Simulation summary

crystal, symmetry, system, method, remark, formation energy [eV]
C3MoY3, "Cmcm, #63", "neutral Mo(Y) center (site 1 of 2), 28-atom cell, from the pure elements", HSE06 hybrid DFT, doubtful: it includes the strain energy of another functional's geometry, 1.5
Co4NbTi, "C2/m, #12", "neutral N(i) center, 36-atom cell, from the pure elements", HSE06 hybrid DFT, doubtful: it includes the strain energy of another functional's geometry, -1.0
NiPd3, "P4/mmm, #123", "neutral Ni(Pd) center (next to 4 Ni and 8 Pd), 32-atom cell, Pd-rich", r2SCAN meta-GGA, -, 0.3
In8RhSc2, "P4/mmm, #123", "neutral V(In) center (site 2 of 3), 33-atom cell, from the pure elements", PET-MAD-S 1.6 (machine-learned potential), -, 0.9
AlPtTh, "P31m, #157", "neutral V(Pt) center (9-fold site), 54-atom cell, from the pure elements", HSE06 hybrid DFT, doubtful: it includes the strain energy of another functional's geometry, 3.7
ordered Ba0.5Ca0.5Mg0.5Zn0.5, "F-43m, #216", "neutral Ca(Mg) center, 32-atom cell, from the pure elements", HSE06 hybrid DFT, doubtful: it includes the strain energy of another functional's geometry, 0.6
CGe15, "P1, #1", "neutral V(Ge) center (site 3 of 15), 32-atom cell, Ge-rich", GGA-PBEsol, -, 1.9
cubic rubidium hexafluorotitanate, "Fm-3m, #225", "neutral V(Ti) center, 36-atom cell, from the pure elements", HSE06 hybrid DFT, doubtful: it includes the strain energy of another functional's geometry, 20.9
Ag3Mg2Sc2Zn, "P-4m2, #115", "neutral Ag(Sc) center, 32-atom cell, from the pure elements", PET-OMat-S (machine-learned potential), -, 1.1
MgLa5Sc2, I4mm, "neutral Sc-on-Mg antisite, 32-atom cell, from the pure elements", DFT-LDA, doubtful: it includes the strain energy of another functional's geometry, 0.1
WMo3Se7Te, Pm, "neutral H interstitial, 24-atom cell, from the pure elements", rVV10, -, 0.9
Pd6AuIn8, R-3, "neutral Au-on-Pd antisite, 30-atom cell, from the pure elements", r2SCAN+SOC, doubtful: it includes the strain energy of another functional's geometry, 0.5
Al2SSe2, "Imm2, #44", "neutral S(i) center, 45-atom cell, from the pure elements", MACE-MPA-0 (machine-learned potential), -, 0.8
As4GeS3Y8, "R-3m, #166", "neutral V(Y) center (next to 3 As, 1 Ge and 2 S), 32-atom cell, from the pure elements", HSE06 hybrid DFT, doubtful: it includes the strain energy of another functional's geometry, 4.4
LaO6SbSr2, "P21/c, #14", "neutral La(Sr) center, 40-atom cell, from the pure elements", HSE06 hybrid DFT, doubtful: it includes the strain energy of another functional's geometry, 0.7
CoMo2Ti3, "P4/mmm, #123", "neutral V(Ti) center (14-fold site), 24-atom cell, from the pure elements", r2SCAN meta-GGA, -, 3.6
AuLaOS, "Cmme, #67", "neutral Ar(i) center, 32-atom cell, from the pure elements", GGA-PBEsol, -, 4.3
AsGaS2Y4, "P2/m, #10", "neutral V(As) center, 32-atom cell, from the pure elements", r2SCAN+D3(BJ), -, 4.0
N6Sc5Y, "P4/mmm, #123", "neutral Y(Sc) center (site 3 of 3), 48-atom cell, from the pure elements", HSE06 hybrid DFT, -, 0.9
Sc5Te8, "C2/m, #12", "neutral V(Te) center (site 2 of 3), 26-atom cell, Sc-rich", GGA-PBEsol, -, -0.5
N4TaZr3, "R-3m, #166", "neutral Zr(Ta) center, 32-atom cell, from the pure elements", MACE-MPA-0 (machine-learned potential), -, -1.5
Ti3Ir2Ga3, P-62m, "neutral Ti-on-Ga antisite, 24-atom cell, from the pure elements", SevenNet-l3i5 (machine-learned potential), -, 0.3
MgY3C, Pm-3m, "neutral C vacancy, 40-atom cell, from the pure elements", r2SCAN meta-GGA, -, 1.2
CdPb3Sn3Te7, "P1, #1", "neutral V(Pb) center (site 2 of 3), 28-atom cell, from the pure elements", PET-OMAD-S (machine-learned potential), -, 1.1
ordered Ga0.125Al0.875Sb, "P1, #1", "neutral V(Al) center (site 2 of 7), 48-atom cell, from the pure elements", PET-MAD-S 1.6 (machine-learned potential), -, 2.9
KO3Ru, "R-3, #148", "neutral V(K) center, 70-atom cell, from the pure elements", r2SCAN+SOC, doubtful: it includes the strain energy of another functional's geometry, 2.4
Br3NbSe, "P2/c, #13", "neutral V(Nb) center, 40-atom cell, from the pure elements", HSE06+D3(BJ), doubtful: it includes the strain energy of another functional's geometry, 4.7
InGaAl2S6, C2/c, "neutral S vacancy (next to 1 Al, 1 Ga and 1 In), 40-atom cell, from the pure elements", HSE06 hybrid DFT, doubtful: it includes the strain energy of another functional's geometry, 1.9
Ti3TaRu2, P4/mmm, "neutral Ru-on-Ti antisite (8-fold site), 24-atom cell, from the pure elements", r2SCAN+SOC, -, 2.9
Se2Te, "C2, #5", "neutral V(Te) center, 24-atom cell, Te-rich", r2SCAN+D3(BJ)-ATM, -, 1.5
AlHfIr2Sr, "I-4m2, #119", "neutral V(Sr) center, 25-atom cell, from the pure elements", r2SCAN+SOC, doubtful: it includes the strain energy of another functional's geometry, 3.4
ordered Mg0.5Hg0.5S, "I-42d, #122", "neutral V(Hg) center, 40-atom cell, from the pure elements", PBEsol+D3(BJ), doubtful: it includes the strain energy of another functional's geometry, 3.7